DFT results

crystal & space group & case & theory & only thermodynamically stable charge state [e] \\
\hline
ordered Ga0.25Al0.75P & P-43m & Y_Ga center, an ordered alloy & DD-RSH-CAM & 0.00 \\